ordered Cs₀.₅K₀.₅Br(11-20) surface in P-3m1, 4.7 Å thick by PBEsol => electron affinity (EA) 1.74 eV